Simulation summary

* Mg2TaPt3 [P4/mmm]: WC N(E) within ~0.4 eV of E_F 0.426 states/eV per atom
* orthorhombic SrCuInSeS2 [No. 36]: PET-OMat-S (machine-learned potential) heat of formation -0.94 eV atom⁻¹
* IrNi3 [P4/mmm], (110) surface, 11.0 Å film: r2SCAN meta-GGA γ_surf 2.56 J m-2
* rhombohedral CdSnSeTe [No. 160], neutral point defect V_Te, simulation box of 28 atoms: rev-vdW-DF2 N(E) within ~0.4 eV of E_F 0.255 states/eV per atom
* tetragonal Rb3IrO4 [No. 139], point defect Pt_Ir, on 1 of 4 sublattice sites: HSE06 hybrid DFT (remark: doubtful: the cells may be in different spin or electronic states, so their differences needn't come from the stated change) total magnetization of the cell 3 Bohr magnetons
* monoclinic Cd4I5Br3 [No. 6]: HSE06+D3 average nearest-neighbor distance around Br (CN = 3) 2.838 angstrom, average nearest-neighbor distance around I (CN = 3) 2.976 angstrom
* tetragonal SrMgPdSi2 [No. 119]: SevenNet-0 (machine-learned potential) lowest optical phonon frequency at Γ (imaginary shown as negative) 71.24 cm⁻¹
* rhombohedral AgSnBi (10-11) [No. 166], film 11.5 angstroms in thickness: PBEsol+D3(BJ) workfunction 4.36 eV
* Pd2CuAl [I4/mmm], (100) surface, 8.0 Å film: r2SCAN meta-GGA (remark: doubtful) N(E) within ~0.2 eV of E_F 0.369 states/eV per atom
* Co3Al4 [R3m]: HISS N(E) within ~0.2 eV of E_F 0.255 states/eV per atom, DOS spin polarization near E_F -9.54 %, maximum site-projected spin moment 1.865 Bohr magnetons
* trigonal In3Sb2 (10-10) [No. 164], film 4.2 angstroms in thickness: r2SCAN meta-GGA workfunction 4.20 eV
* tetragonal V2Pd9Bi [No. 123], neutral point defect Bi_V, 24 atoms per supercell, pure elements as reference: r2SCAN meta-GGA (remark: doubtful: it includes the strain energy of another functional's geometry) formation energy 0.54 eV